* missing oxygen atom in amorphous In-Ga-Zn oxide with In, Ga and Zn in the atomic ratio 3:2:1, 174-atom sample no. 2: HSE06 (relaxed in HSE06) (remark: a learned potential made the glass; not checked against measurements; the highest saddle's energy is only estimated; corrected for the glass's own relaxation) long-range diffusion barrier relative to the most stable site, q = +2 1.45 eV
* missing oxygen atom in amorphous In-Ga-Zn oxide with In, Ga and Zn in the atomic ratio 2:1:3, 162-atom sample no. 4: HSE (remark: a learned potential made the glass; not checked against measurements; corrected for the glass's own relaxation) long-range diffusion barrier relative to the most stable site, q = +2 1.69 eV
* missing oxygen atom in amorphous In-Ga-Zn oxide with In, Ga and Zn in the atomic ratio 10:1:1, mean over samples: r²SCAN (remark: a learned potential made the glass; not checked against measurements) long-range diffusion barrier relative to the most stable site, q = +2 1.23 eV
* interstitial H in amorphous In-Ga-Zn oxide (In:Ga:Zn = 2:3:1), 174-atom sample no. 7: DD-PBE0 (remark: a learned potential made the glass; the activation energy is too high, to judge by measurements) long-range diffusion barrier relative to the most stable site, q = +1 1.47 eV
* an O vacancy in amorphous In-Ga-Zn oxide (In:Ga:Zn = 5:1:6), mean over samples: HSE (remark: a learned potential made the glass; not checked against measurements) long-range diffusion barrier relative to the most stable site, q = +2 1.28 eV
* interstitial H in amorphous In-Zn oxide (In:Zn = 5:1), 174-atom sample no. 6: HSE06 (relaxed in HSE06) (remark: a learned potential made the glass; the activation energy is too high, to judge by measurements) long-range diffusion barrier relative to the most stable site, q = +1 1.31 eV
* missing oxygen atom in amorphous In-Ga-Zn oxide with In, Ga and Zn in the atomic ratio 1:4:1, 174-atom sample no. 5: HISS (remark: a learned potential made the glass; not checked against measurements; the highest saddle's energy is only estimated) long-range diffusion barrier relative to the most stable site, q = +2 1.91 eV
* hydrogen interstitial (H_i) in a-In-Ga-Zn-O with In:Ga:Zn = 3:1:1, mean over samples: HSE06 (relaxed in HSE06) (remark: a learned potential made the glass; the activation energy is too high, to judge by measurements) long-range diffusion barrier relative to the most stable site, q = +1 1.37 eV
* O vacancy in amorphous In–Zn–O with a cation ratio In:Zn of 1:1, mean over samples: HSE06 (relaxed in HSE06) (remark: a learned potential made the glass; not checked against measurements) long-range diffusion barrier relative to the most stable site, q = +2 1.25 eV
* an O vacancy in amorphous In-Ga oxide (In:Ga = 1:1), 180-atom sample no. 6: r²SCAN (remark: a learned potential made the glass; not checked against measurements) long-range diffusion barrier relative to the most stable site, q = +2 1.29 eV
* hydrogen interstitial (H_i) in a-In-Ga-Zn-O with In:Ga:Zn = 5:1:3, 168-atom sample no. 5: HSE06 (relaxed in HSE06) (remark: a learned potential made the glass; the activation energy is too high, to judge by measurements) long-range diffusion barrier relative to the most stable site, q = +1 1.62 eV
* hydrogen interstitial (H_i) in a-In-Ga-Zn-O with In:Ga:Zn = 2:1:1, 171-atom sample no. 4: r²SCAN (remark: a learned potential made the glass; the activation energy is too high, to judge by measurements) long-range diffusion barrier relative to the most stable site, q = +1 1.12 eV
* oxygen vacancy in amorphous InGaZnO₄ (cooling rate 3 K/ps), 168-atom sample no. 3: r²SCAN (remark: a learned potential made the glass; not checked against measurements) long-range diffusion barrier relative to the most stable site, q = +2 1.25 eV
* hydrogen interstitial (H_i) in a-In-Sn-Zn-O with In:Sn:Zn = 3:1:2, 145-atom sample no. 4: HSE06 (relaxed in HSE06) (remark: a learned potential made the glass; the activation energy is too high, to judge by measurements) long-range diffusion barrier relative to the most stable site, q = +1 1.14 eV
* interstitial H in amorphous In-Ga-Zn oxide (In:Ga:Zn = 4:1:1), 174-atom sample no. 2: DD-PBE0 (remark: a learned potential made the glass; the activation energy is too high, to judge by measurements) long-range diffusion barrier relative to the most stable site, q = +1 1.27 eV
* interstitial H in non-crystalline Ga-Zn oxide of metal ratio Ga:Zn = 1:5, 150-atom sample no. 1: HSE06 (relaxed in HSE06) (remark: a learned potential made the glass; the activation energy is too high, to judge by measurements) long-range diffusion barrier relative to the most stable site, q = +1 1.44 eV
* O vacancy in amorphous Ga–Zn–O with a cation ratio Ga:Zn of 2:1, mean over samples: r²SCAN (remark: a learned potential made the glass; not checked against measurements) long-range diffusion barrier relative to the most stable site, q = +2 1.56 eV
* interstitial H in amorphous In-Zn oxide (In:Zn = 1:2), 156-atom sample no. 2: HISS (remark: a learned potential made the glass; the activation energy is too high, to judge by measurements; corrected for the glass's own relaxation) long-range diffusion barrier relative to the most stable site, q = +1 1.52 eV
* interstitial H in amorphous In-Ga-Zn oxide (In:Ga:Zn = 1:3:6), 154-atom sample no. 6: HSE (remark: a learned potential made the glass; the activation energy is too high, to judge by measurements) long-range diffusion barrier relative to the most stable site, q = +1 1.11 eV
* O vacancy in amorphous In–Ga–O with a cation ratio In:Ga of 3:1, 180-atom sample no. 3: HISS (remark: a learned potential made the glass; not checked against measurements) long-range diffusion barrier relative to the most stable site, q = +2 1.33 eV
* missing oxygen atom in amorphous In-Ga-Zn oxide with In, Ga and Zn in the atomic ratio 2:1:2, 161-atom sample no. 1: HSE (remark: a learned potential made the glass; not checked against measurements; corrected for the glass's own relaxation) long-range diffusion barrier relative to the most stable site, q = +2 1.30 eV
* interstitial H in non-crystalline In-Zn oxide of metal ratio In:Zn = 1:3, mean over samples: DD-PBE0 (remark: a learned potential made the glass; the activation energy is too high, to judge by measurements) long-range diffusion barrier relative to the most stable site, q = +1 1.41 eV
* hydrogen interstitial (H_i) in a-In-Ga-Zn-O with In:Ga:Zn = 3:1:2, 168-atom sample no. 5: HSE (remark: a learned potential made the glass; the activation energy is too high, to judge by measurements; the highest saddle's energy is only estimated) long-range diffusion barrier relative to the most stable site, q = +1 1.24 eV
* an O vacancy in amorphous In-Ga oxide (In:Ga = 1:5), 180-atom sample no. 2: DD-PBE0 (remark: a learned potential made the glass; not checked against measurements) long-range diffusion barrier relative to the most stable site, q = +2 1.44 eV
* interstitial H in non-crystalline In-Ga oxide of metal ratio In:Ga = 2:1, 180-atom sample no. 1: HISS (remark: a learned potential made the glass; the activation energy is too high, to judge by measurements) long-range diffusion barrier relative to the most stable site, q = +1 1.29 eV
* interstitial H in amorphous In-Ga-Zn oxide (In:Ga:Zn = 4:2:3), mean over samples: HISS (remark: a learned potential made the glass; the activation energy is too high, to judge by measurements) long-range diffusion barrier relative to the most stable site, q = +1 1.57 eV
* O vacancy in amorphous In–Ga–O with a cation ratio In:Ga of 1:2, 180-atom sample no. 8: HSE06 (relaxed in HSE06) (remark: a learned potential made the glass; not checked against measurements; corrected for the glass's own relaxation; a lower path may be missing) long-range diffusion barrier relative to the most stable site, q = +2 2.04 eV
* missing oxygen atom in amorphous In-Ga-Zn oxide with In, Ga and Zn in the atomic ratio 1:2:1, 171-atom sample no. 7: DD-PBE0 (remark: a learned potential made the glass; not checked against measurements) long-range diffusion barrier relative to the most stable site, q = +2 1.92 eV
* interstitial H in non-crystalline In-W oxide of metal ratio In:W = 14:1, 156-atom sample no. 1: DD-PBE0 (remark: a learned potential made the glass; the activation energy is too high, to judge by measurements) long-range diffusion barrier relative to the most stable site, q = +1 1.52 eV
* hydrogen interstitial (H_i) in a-In-Ga-Zn-O with In:Ga:Zn = 2:2:1, 168-atom sample no. 2: HSE (remark: a learned potential made the glass; the activation energy is too high, to judge by measurements) long-range diffusion barrier relative to the most stable site, q = +1 1.60 eV
* O vacancy in amorphous Ga–Zn–O with a cation ratio Ga:Zn of 1:1, 162-atom sample no. 3: HISS (remark: a learned potential made the glass; not checked against measurements) long-range diffusion barrier relative to the most stable site, q = +2 1.76 eV
* missing oxygen atom in the amorphous Ga₂O₃ network, mean over samples: DD-PBE0 (remark: a learned potential made the glass; not checked against measurements) long-range diffusion barrier relative to the most stable site, q = +2 1.81 eV